DFT results

Task: estimate the B3LYP-D4/C-PCM with no outer waters result for [Au(C2H3N3)(H2O)]⁺ dissolved in water (linear, singlet, ligand bound by 1 ring N, protonated at ring N; ligand, in any protonation state: 1,2,4-triazole).
Answer: largest harmonic vibrational wave number ν̃ 3774 cm^-1

Q: What does B3LYP-D4/C-PCM with no outer waters give for [Ce(NH2O)(H2O)6]2+ in water (distorted dodecahedral, doublet, ligand bound by 1 O on N and 1 amine N; ligand, in any protonation state: hydroxylamine)?
A: The largest harmonic vibrational wave number ν̃ is 3841 cm^-1.

Task: estimate the B3LYP-D4/C-PCM with no outer waters result for [Cr(C4H4O6)(H2O)4]⁺ dissolved in water (octahedral, quartet, ligand bound by 1 alcohol O and 1 carboxyl O, protonated at alcohol O and carboxyl O; ligand, in any protonation state: L-tartrate).
Answer: largest harmonic vibrational wave number ν̃ 3805 cm^-1

Q: What does B3LYP-D4/C-PCM with no outer waters give for the aqueous [NbOF(OH)4]²⁻ ion (octahedral, singlet)?
A: The largest harmonic vibrational wave number ν̃ is 3819 cm^-1.

Task: estimate the B3LYP-D4/C-PCM with no outer waters result for [WO(C2O4)(OH)2(H2O)](aq) (distorted octahedral, singlet, ligand bound by 2 carboxyl O; ligand, in any protonation state: oxalate).
Answer: largest harmonic vibrational wave number ν̃ 3810 cm^-1

Task: estimate the B3LYP-D4/C-PCM with no outer waters result for aqueous [TiF3(H2O)3]⁺ (distorted octahedral, singlet).
Answer: largest harmonic vibrational wave number ν̃ 3807 cm^-1

Task: estimate the B3LYP-D4/C-PCM with no outer waters result for [Al(OH)3(H2O)2](aq) (trigonal bipyramidal, singlet).
Answer: largest harmonic vibrational wave number ν̃ 3852 cm^-1

Task: estimate the B3LYP-D4/C-PCM with no outer waters result for [B(C6H5O2)(OH)2](aq) (trigonal planar, singlet, ligand bound by 1 phenolic O, protonated at phenolic O; ligand, in any protonation state: catecholate).
Answer: largest harmonic vibrational wave number ν̃ 3808 cm^-1

Task: estimate the B3LYP-D4/C-PCM with no outer waters result for [VO(O2)(OH)(H2O)3](aq) (distorted pentagonal bipyramidal, singlet, ligand bound by 2 O; ligand, in any protonation state: peroxide).
Answer: largest harmonic vibrational wave number ν̃ 3847 cm^-1

Q: What does B3LYP-D4/C-PCM with no outer waters give for [Cu(HO2)(OH)(H2O)3](aq) (square pyramidal, doublet, ligand bound by 1 O, protonated at O; ligand, in any protonation state: peroxide)?
A: The largest harmonic vibrational wave number ν̃ is 3845 cm^-1.

Q: What does B3LYP-D4/C-PCM with no outer waters give for [Fe(C6H5O2)(H2O)4]2+ in water (octahedral, sextet, ligand bound by 1 phenolic O and 1 phenolic OH, protonated at coordinated phenolic O; ligand, in any protonation state: catecholate) (remark: a ligand is largely a radical, so the oxidation state is only formal)?
A: The largest harmonic vibrational wave number ν̃ is 3825 cm^-1.

Q: What does B3LYP-D4/C-PCM with no outer waters give for [Sn(NH3)(H2O)5]2+ in water (distorted pentagonal pyramidal, singlet)?
A: The largest harmonic vibrational wave number ν̃ is 3830 cm^-1.

Q: What does B3LYP-D4/C-PCM with no outer waters give for [Au(SO4)(H2O)]- (solvent: water) (linear, singlet, ligand bound by 1 sulfuryl O; ligand, in any protonation state: sulfate)?
A: The largest harmonic vibrational wave number ν̃ is 3777 cm^-1.

Q: What does B3LYP-D4/C-PCM with no outer waters give for the aqueous [Ga(CH4N2S)(H2O)5]³⁺ ion (octahedral, singlet, ligand bound by 1 S; ligand, in any protonation state: thiourea)?
A: The largest harmonic vibrational wave number ν̃ is 3788 cm^-1.

Q: What does B3LYP-D4/C-PCM with no outer waters give for [Zr(CH4N2O)(OH)4(H2O)](aq) (distorted octahedral, singlet, ligand bound by 1 carbonyl O; ligand, in any protonation state: urea)?
A: The largest harmonic vibrational wave number ν̃ is 3848 cm^-1.

Task: estimate the B3LYP-D4/C-PCM with no outer waters result for the aqueous [Sn(C3H2O4)(OH)4]²⁻ ion (octahedral, singlet, ligand bound by 2 carboxyl O; ligand, in any protonation state: malonate).
Answer: largest harmonic vibrational wave number ν̃ 3798 cm^-1